Simulation summary

intermetallic PdAg$_{3}$ (I4/mmm), uniaxially strained by +3% along [001] by DFT-r2SCAN → density of states within about 0.2 eV of the Fermi level 0.277 states/eV per atom, mean Fermi velocity 10.66 10⁵ m/s
intermetallic Pt$_{3}$Cu (Pmmm) by WC → density of states within about 0.2 eV of the Fermi level 1.392 states/eV per atom, mean Fermi velocity 2.649 10⁵ m/s
TiWCGe (R3m) by PBE+rVV10L → density of states within about 0.2 eV of the Fermi level 0.631 states/eV per atom, mean Fermi velocity 4.294 10⁵ m/s
Hf2MoN3 (P-3m1), +2.4% biaxial strain in the (0001) plane by DFT-r2SCAN → density of states within about 0.2 eV of the Fermi level 0.483 states/eV per atom, mean in-plane stress, positive in tension 7.328 GPa
ZrNb2MoN4 (Cm), +2% biaxial strain in the (100) plane by DFT-r2SCAN → density of states within about 0.2 eV of the Fermi level 0.244 states/eV per atom, energy relative to the unstrained cell 12.98 meV/atom, mean in-plane stress, positive in tension 9.486 GPa
CoNiSi$_{2}$ (cobalt nickel silicide) (P4/mmm), in the unit cell of CoPtSi$_{2}$ by DFT-PBEsol → density of states within about 0.2 eV of the Fermi level 0.657 states/eV per atom, mean Fermi velocity 3.708 10⁵ m/s, spin polarisation near the Fermi level -36.21 %, largest spin moment on one atom 0.418 μB
Bi$_{2}$SnInCu$_{2}$Pd$_{2}$ (P3m1) by r2SCAN+rVV10 → density of states within about 0.2 eV of the Fermi level 0.341 states/eV per atom
TiTaNb2N4 (P3m1) by DFT (LDA) → density of states within about 0.2 eV of the Fermi level 0.257 states/eV per atom
In$_{3}$GaAsBi$_{3}$ (Pmm2), in the unit cell of In$_{3}$GaAsSb$_{3}$ by DFT-PBEsol (remark: doubtful) → density of states within about 0.2 eV of the Fermi level 0.102 states/eV per atom
HgSnSeTe (Pmm2), uniaxially strained by +4.5% along [010], zero transverse strain by PBE+SOC → density of states within about 0.2 eV of the Fermi level 0.175 states/eV per atom, mean Fermi velocity 5.786 10⁵ m/s, energy relative to the unstrained cell 15.49 meV/atom, uniaxial stress, positive in tension 3.307 GPa
ScVSi2 (Pmc21), +3% uniaxial strain along [001] by WC → density of states within about 0.2 eV of the Fermi level 0.398 states/eV per atom
TaMoN (P4/nmm), -2.25% biaxial strain in the (110) plane by DFT (LDA) → density of states within about 0.2 eV of the Fermi level 0.256 states/eV per atom
BaCuNiP$_{2}$ (barium copper nickel phosphide) (I-4m2) by DFT-PBE → density of states within about 0.2 eV of the Fermi level 0.616 states/eV per atom
NbMoSe$_{4}$ (niobium molybdenum selenide), 2D form, +0.8% in-plane biaxial strain by DFT-PBE → density of states within about 0.2 eV of the Fermi level 0.620 states/eV per atom, energy relative to the unstrained cell 1.208 meV/atom, mean in-plane stress, positive in tension 0.868 N/m
HfCoNi$_{2}$Si$_{4}$ (hafnium cobalt nickel silicide) (Pm), uniaxially strained by +2% along [100], zero transverse strain by LAK → density of states within about 0.2 eV of the Fermi level 0.398 states/eV per atom
Zr$_{3}$NbN$_{4}$ (zirconium niobium nitride) (Pm-3m) by rev-vdW-DF2 → density of states within about 0.2 eV of the Fermi level 0.417 states/eV per atom
NiPdGeSi (Pmn2$_{1}$), under biaxial strain of +1.6% in the (001) plane by DFT-PBEsol → density of states within about 0.2 eV of the Fermi level 0.259 states/eV per atom, energy relative to the unstrained cell 5.063 meV/atom, mean in-plane stress, positive in tension 3.647 GPa
CoNi3Ge4 (Pm), -1.2% biaxial strain in the (001) plane by DFT-PBE → density of states within about 0.2 eV of the Fermi level 0.323 states/eV per atom
KScCuO$_{3}$ (potassium scandium copper oxide) (Imm2) by DFT-r2SCAN → density of states within about 0.2 eV of the Fermi level 0.158 states/eV per atom
ordered Zr$_{0.5}$Ti$_{0.5}$Se$_{2}$ (I-4m2), uniaxially strained by +3% along [100], zero transverse strain by DFT-PBEsol (remark: doubtful) → density of states within about 0.2 eV of the Fermi level 0.215 states/eV per atom
ScCu$_{2}$N$_{2}$I (I-4m2) by DFT-PBE → density of states within about 0.2 eV of the Fermi level 0.326 states/eV per atom
GaAuSeTe (P3m1) by PBE+D3(BJ) → density of states within about 0.2 eV of the Fermi level 0.370 states/eV per atom
D019 SnTi$_{3}$ (P6$_{3}$/mmc) by DFT (LDA) → density of states within about 0.2 eV of the Fermi level 1.015 states/eV per atom
dhcp aluminum by PBEsol+D3(BJ) → density of states within about 0.2 eV of the Fermi level 0.392 states/eV per atom, mean Fermi velocity 12.79 10⁵ m/s, shear modulus (Hill average) 36.34 GPa, Young's modulus (Hill average) 96.15 GPa, elastic constant C11 148.5 GPa, elastic constant C12 67.16 GPa [expt.: Al (Fm-3m): shear modulus 25 GPa (approximate), Young's modulus 70 GPa (bulk)]
PbGe (lead germanide) (F-43m) by DFT (LDA) → density of states within about 0.2 eV of the Fermi level 0.155 states/eV per atom, mean Fermi velocity 8.432 10⁵ m/s
intermetallic NiAl$_{7}$ (Cmmm), uniaxially strained by -2% along [100] by PBE+rVV10L → density of states within about 0.2 eV of the Fermi level 0.389 states/eV per atom
ReTe$_{2}$ (rhenium ditelluride), 2D form by revPBE → density of states within about 0.2 eV of the Fermi level 0.668 states/eV per atom
intermetallic MnCoNi$_{2}$ (Pmmm), under biaxial strain of -0.8% in the (001) plane by PW91 (remark: not the ground state) → density of states within about 0.2 eV of the Fermi level 1.192 states/eV per atom, mean Fermi velocity 2.168 10⁵ m/s, spin polarisation near the Fermi level 7.35 %, largest spin moment on one atom 2.583 μB
B2 ZnAu (Pm-3m), under biaxial strain of +2% in the (001) plane by DFT-r2SCAN → density of states within about 0.2 eV of the Fermi level 0.227 states/eV per atom, mean Fermi velocity 15.32 10⁵ m/s, mean in-plane stress, positive in tension 0.405 GPa
intermetallic Sc$_{2}$Ta$_{2}$Al$_{3}$ (P6/mmm), under biaxial strain of -1% in the (0001) plane by DFT-r2SCAN → density of states within about 0.2 eV of the Fermi level 0.533 states/eV per atom
ordered Pd$_{2}$Ge$_{0.5}$Si$_{0.5}$ (C2/m), pressurized to 6 GPa by DFT-PBE → density of states within about 0.2 eV of the Fermi level 0.351 states/eV per atom
YCI, 2D form, uniaxial strain of +3% parallel to the shortest primitive vector by DFT-PBEsol → density of states within about 0.2 eV of the Fermi level 0.282 states/eV per atom